Computed values

DFT-PBEsol run on Ag4Sc5Zn (P4/mmm, No. 123) finished: bulk elastic modulus = 90 GPa
SevenNet-0 (machine-learned potential) run on ordered Zr0.625Ti0.375N (P4/mmm, No. 123) finished: bulk elastic modulus = 282 GPa
SevenNet-0 (machine-learned potential) run on GeMg8O16Si3 (Pm, No. 6) finished: bulk elastic modulus = 113 GPa
PET-OMat-S (machine-learned potential) run on Al4GaIn5P6Sb4 (Cm, No. 8) finished: bulk elastic modulus = 53 GPa